Computed values

1. InGaZnO4 in the amorphous state, O atom (neighbours Ga at 1.84 Å (which has 4 O), Ga at 1.85 Å (3 O), Zn at 1.93 Å (4 O); 3.35 Å from the defect) at an O vacancy holding one H (charge 0; as H on metal; the missing O was bonded to 2 Ga and 1 Zn; nearest metals Zn at 1.8 Å, Ga at 1.9 Å, Ga at 1.9 Å, Zn at 3.2 Å and In at 3.3 Å): r2SCAN (remark: a learned potential made the glass; it may ionize in a larger cell; this form is never the stable one in HSE06) local s spin magnetization inside the PAW sphere 0.007 electrons, on-site p spin magnetisation within the PAW radius 0.065 electrons
2. H2S adsorbed on α-cristobalite SiO2(101) with 4.9 F per nm², intact molecule, surface coverage 0.61 nm^-2: ωB97M-V//r2SCAN+rVV10 (remark: not checked against measurements) ΔE_ads (negative means binding) -0.25 eV
3. isolated slab with 12 metal-atom layers built from bulk P21/c HfO2 in the (101) orientation, bare surfaces: r2SCAN+rVV10 (remark: not checked against measurements) distance between cation planes 1 and 2, counting inward from the surface (average of top and bottom faces) 1.224 angstrom, distance between cation planes 2 and 3, counting inward from the surface (average of top and bottom faces) 1.961 angstrom, distance between cation planes 3 and 4, counting inward from the surface (average of top and bottom faces) 1.613 angstrom, distance between cation planes 4 and 5, counting inward from the surface (average of top and bottom faces) 1.703 angstrom, distance between cation planes 5 and 6, counting inward from the surface (average of top and bottom faces) 1.668 angstrom, distance between cation planes 6 and 7, counting inward from the surface (average of top and bottom faces) 1.683 angstrom